DFT results

AlH(CH₃)₂* dissociation to Al(CH₃)₂* + H* on the (100) face of Al-terminated RuAl carrying 11.2 CO per nm², surface cell area 1.07 nm²
functional: harmonic transition-state theory on rev-vdW-DF2
remark: this method missed its lab check on clean surfaces' barriers; an adsorbed state may be short-lived; the surface itself rearranges; the layer rearranges into a higher form than its reference, and a lower one may exist
log₁₀ of the forward rate constant kf (s⁻¹) at 200 °C: -5.2
log₁₀ of the forward rate constant kf (s⁻¹) at 300 °C: -2.6
log₁₀ of the forward rate constant kf (s⁻¹) at 400 °C: -0.7

the reaction SiH3Cl* → SiH2Cl* + H* on Ni/Si-terminated NiSi(111) precovered with 2.6 PF3 per nm², 1.16 nm² cell
functional: harmonic transition-state theory on rev-vdW-DF2
remark: this method missed its lab check on clean surfaces' barriers; an adsorbed state may be short-lived
log₁₀ of the forward rate constant kf (s⁻¹) at 200 °C: 7.4
log₁₀ of the forward rate constant kf (s⁻¹) at 300 °C: 8.2
log₁₀ of the forward rate constant kf (s⁻¹) at 400 °C: 8.8

reaction Cu(hfac)2* + H* → Cu(hfac)* + Hhfac* on Al/Cu-terminated θ-CuAl2(101), Hhfac: hexafluoroacetylacetone (enol), hfac: hexafluoroacetylacetonate
functional: harmonic transition-state theory on RPBE//rev-vdW-DF2
remark: a bond is so stretched that an adsorbate may be little more than its pieces; the barrier may be far too high, as the path may not begin at the reactant's lowest pose; only an estimate, as no saddle converged
log10 of the forward rate constant in site⁻¹ s⁻¹ at 200 °C and unit coverages: 0.8
log10 of the forward rate constant in site⁻¹ s⁻¹ at 300 °C and unit coverages: 3.1
log10 of the forward rate constant in site⁻¹ s⁻¹ at 400 °C and unit coverages: 4.7

reaction Al(Me-amd)I2* → AlI2* + Me-amd* on Al/Cu-terminated η2-CuAl(001) (axes b < c < a), Me-amd: N,N'-dimethylacetamidinate
functional: harmonic transition-state theory on RPBE//rev-vdW-DF2
log₁₀ of the forward rate constant kf (s⁻¹) at 200 °C: 11.2
log₁₀ of the forward rate constant kf (s⁻¹) at 300 °C: 11.7
log₁₀ of the forward rate constant kf (s⁻¹) at 400 °C: 12.0
log10 kb (s⁻¹ per site, unit coverages) at 300 °C: 8.0
log10 γ at 300 °C, γ = reaction probability per gas-surface collision: -4.5

elementary step SiH₂I₂* → SiHI₂* + H* on tetragonal MoSi₂(112) (Si termination) with (CH₃)₃CN pre-adsorbed at 2.4 per nm², surface cell area 1.65 nm²
functional: harmonic transition-state theory on RPBE//rev-vdW-DF2
remark: the barrier may be too low, as DFT didn't follow the whole path; the reactant is unbound in this method, so this means little
log₁₀ of the forward rate constant kf (s⁻¹) at 200 °C: 4.3
log₁₀ of the forward rate constant kf (s⁻¹) at 300 °C: 5.8
log₁₀ of the forward rate constant kf (s⁻¹) at 400 °C: 6.9

the reaction MoO2F2* → MoOF2* + O* on Mo(110) precovered with 23.2 B per nm², 1.12 nm² cell
functional: harmonic transition-state theory on optB88-vdW//rev-vdW-DF2
remark: the same calculation in rev-vdW-DF2 missed its lab check on clean surfaces' barriers; may be too fast, as any rise to the separated fragments isn't counted
log₁₀ of the forward rate constant kf (s⁻¹) at 200 °C: 5.4
log₁₀ of the forward rate constant kf (s⁻¹) at 300 °C: 6.7
log₁₀ of the forward rate constant kf (s⁻¹) at 400 °C: 7.6
log10 γ at 300 °C, γ = reaction probability per gas-surface collision: 0.0

decomposition of surface-bound CN into carbon and N adatoms on Rh(100)
functional: harmonic transition-state theory on r²SCAN+rVV10//rev-vdW-DF2
remark: the same calculation in rev-vdW-DF2 missed its lab check on barriers
log₁₀ of the forward rate constant kf (s⁻¹) at 200 °C: -5.3
log₁₀ of the forward rate constant kf (s⁻¹) at 300 °C: -2.1
log₁₀ of the forward rate constant kf (s⁻¹) at 400 °C: 0.1
log10 kb (s⁻¹ per site, unit coverages) at 300 °C: -7.8

CH₃CH₂I* dissociation to C₂H₅* and I* on Ru(0001) with 1.9 preadsorbed methylcyclopentadienyl groups per nm², surface cell area 1.59 nm²
functional: harmonic transition-state theory on optB88-vdW//rev-vdW-DF2
remark: the same calculation in rev-vdW-DF2 missed its lab check on clean surfaces' barriers; further bonds break past the saddle
log₁₀ of the forward rate constant kf (s⁻¹) at 200 °C: 12.3
log₁₀ of the forward rate constant kf (s⁻¹) at 300 °C: 12.4
log₁₀ of the forward rate constant kf (s⁻¹) at 400 °C: 12.4
log10 kb (s⁻¹ per site, unit coverages) at 300 °C: -0.8

reaction H2* → 2 H* on Si-terminated CoSi2(111) precovered with 10.8 H per nm², surface cell area 1.12 nm²
functional: harmonic transition-state theory on rev-vdW-DF2
remark: this method missed its lab check on clean surfaces' barriers
log₁₀ of the forward rate constant kf (s⁻¹) at 200 °C: 0.5
log₁₀ of the forward rate constant kf (s⁻¹) at 300 °C: 2.1
log₁₀ of the forward rate constant kf (s⁻¹) at 400 °C: 3.2
log10 kb (s⁻¹ per site, unit coverages) at 300 °C: 1.0
base-10 logarithm of the reaction probability per incident gas molecule at 300 °C, if not blocked by the layer: -9.7

surface reaction CH₃OH* → CH₃O* + H* over Ir(111) in the presence of 1.9 adsorbed acac groups per nm², 1.61 nm² cell, acac: acetylacetonate
functional: harmonic transition-state theory on r²SCAN+rVV10//rev-vdW-DF2
remark: the same calculation in rev-vdW-DF2 missed its lab check on clean surfaces' barriers; the barrier may be too high, as the path starts above the reactants' lowest state
log₁₀ of the forward rate constant kf (s⁻¹) at 200 °C: 5.9
log₁₀ of the forward rate constant kf (s⁻¹) at 300 °C: 7.2
log₁₀ of the forward rate constant kf (s⁻¹) at 400 °C: 8.1
log10 kb (s⁻¹ per site, unit coverages) at 300 °C: 6.8

the reaction COOH* → CO2* + H* on Si/Ti-terminated C54-TiSi2(131) (axes a < b < c)
functional: harmonic transition-state theory on RPBE//rev-vdW-DF2
log₁₀ of the forward rate constant kf (s⁻¹) at 200 °C: 9.8
log₁₀ of the forward rate constant kf (s⁻¹) at 300 °C: 10.4
log₁₀ of the forward rate constant kf (s⁻¹) at 400 °C: 10.8
log10 kb (s⁻¹ per site, unit coverages) at 300 °C: 4.8

reaction cyclo[CH2CH2CH2CH2CH]* → cyclo[CH2CH2CH2CHCH]* + H* on Mo/N-terminated β-Mo2N(001)
functional: harmonic transition-state theory on rev-vdW-DF2
remark: this method missed its lab check on barriers
log₁₀ of the forward rate constant kf (s⁻¹) at 200 °C: 9.8
log₁₀ of the forward rate constant kf (s⁻¹) at 300 °C: 10.3
log₁₀ of the forward rate constant kf (s⁻¹) at 400 °C: 10.7
log10 kb (s⁻¹ per site, unit coverages) at 300 °C: 5.6

iodine transfer from adsorbed SiI₃OCH₃ to the Si-terminated HfSi(210) surface (b < c < a setting) to form adsorbed SiI₂OCH₃
functional: harmonic transition-state theory on optB88-vdW//rev-vdW-DF2
remark: the same calculation in rev-vdW-DF2 missed its lab check on barriers; an adsorbate has partly split; it probably has a faster way to split
log₁₀ of the forward rate constant kf (s⁻¹) at 200 °C: 11.7
log₁₀ of the forward rate constant kf (s⁻¹) at 300 °C: 11.9
log₁₀ of the forward rate constant kf (s⁻¹) at 400 °C: 12.0

reaction Co(Me-amd)2* → Co(Me-amd)* + Me-amd* on Co/Si-terminated CoSi(100) precovered with 2.6 N(CH3)2 per nm², 1.56 nm² cell, Me-amd: N,N'-dimethylacetamidinate
functional: harmonic transition-state theory on r²SCAN+rVV10//rev-vdW-DF2
remark: the same calculation in rev-vdW-DF2 missed its lab check on clean surfaces' barriers; the energy of spin polarization is rev-vdW-DF2's; a lower path may have been missed; DFT didn't follow the whole path; the slab's lower magnetic state isn't used; may be too fast, as any rise to the separated fragments isn't counted; may be bound too weakly, as this method favours another spin
log₁₀ of the forward rate constant kf (s⁻¹) at 200 °C: 13.0
log₁₀ of the forward rate constant kf (s⁻¹) at 300 °C: 13.1
log₁₀ of the forward rate constant kf (s⁻¹) at 400 °C: 13.1

reaction Ni(Me-amd)2* → Ni(CH3NC(CH3)NCH2)(Me-amd)* + H* on Al/Ni-terminated NiAl(110) precovered with 12.2 Al per nm², 1.64 nm² cell, Me-amd: N,N'-dimethylacetamidinate
functional: harmonic transition-state theory on optB88-vdW//rev-vdW-DF2
remark: the same calculation in rev-vdW-DF2 missed its lab check on clean surfaces' barriers; the surface itself rearranges; an adsorbed state may be short-lived; may be too fast, as any rise to the separated fragments isn't counted
log₁₀ of the forward rate constant kf (s⁻¹) at 200 °C: -3.9
log₁₀ of the forward rate constant kf (s⁻¹) at 300 °C: -0.9
log₁₀ of the forward rate constant kf (s⁻¹) at 400 °C: 1.3

PH₂* → PH* + H* on the Al-terminated Ni₂Al₃(101̄1) surface
functional: harmonic transition-state theory on rev-vdW-DF2
remark: this method missed its lab check on barriers
log₁₀ of the forward rate constant kf (s⁻¹) at 200 °C: 5.4
log₁₀ of the forward rate constant kf (s⁻¹) at 300 °C: 6.8
log₁₀ of the forward rate constant kf (s⁻¹) at 400 °C: 7.8
log10 kb (s⁻¹ per site, unit coverages) at 300 °C: 2.4

Si₃H₈(ads) → SiH₃SiH₂SiH₂(ads) + H(ads) on NbSi₂(101̄2) (Si termination, Br precoverage 6.5 nm⁻²), surface cell area 1.53 nm²
functional: harmonic transition-state theory on rev-vdW-DF2
remark: this method missed its lab check on clean surfaces' barriers; the surface itself rearranges; an adsorbed state may be short-lived; the layer rearranges into a higher form than its reference, and a lower one may exist; the barrier may be far too high, as the top wasn't joined to the reactant; getting through the layer probably has a higher barrier; no saddle, as the path falls straight to the products
log₁₀ of the forward rate constant kf (s⁻¹) at 200 °C: 7.8
log₁₀ of the forward rate constant kf (s⁻¹) at 300 °C: 8.4
log₁₀ of the forward rate constant kf (s⁻¹) at 400 °C: 8.8
log10 kb (s⁻¹ per site, unit coverages) at 300 °C: 8.8